{"formula": "triclinic Ag2Zn2In2Te3Se3", "sg": "P1, no. 1", "xc": "DFT (PBEsol)", "E_form [eV atom⁻¹]": -0.4}